[HSE06] InP, P monovacancy next to a N-for-P substitution, charge 0, spin 1/2, about C1 symmetry, nucleus: P with 4 In at 2.54 to 2.64 Å, 2.64 Å from the atom with the most spin, mean of 2 alike (remark: this charge is never the stable one; the isotropic part lacks core polarization): isotropic ³¹P hyperfine coupling a = 176 MHz, axial ³¹P hyperfine coupling b (A∥ = a + 2b) = 20.1 MHz
[DD-PBE0 on HSE06 geometries] zinc-blende GaP (space group F-43m), Te on P's site next to a vacancy of P, charge +1, spin 1/2, about C1 symmetry, nucleus: P with 4 Ga at 2.35 to 2.43 Å, 5.78 Å from the atom with the most spin (remark: this charge is never the stable one; the isotropic part lacks core polarization): isotropic ³¹P hyperfine coupling a = 117 MHz, axial ³¹P hyperfine coupling b (A∥ = a + 2b) = 7.70 MHz